First-principles data

Ca2Ir2In (P4/mbm), (100) facet, film 6.9 angstroms in thickness by r2SCAN meta-GGA -> electronic density of states near the Fermi level (within about 0.2 eV) 0.627 states/eV per atom